First-principles data

We ran DFT (PBE) on K4SbTaO6 (P3) (-4.5% uniaxial strain along [0001], other dimensions held) and found that its E_strain is 13.96 meV/atom and its stress along the uniaxial loading direction (positive for tension) is -5.935 GPa.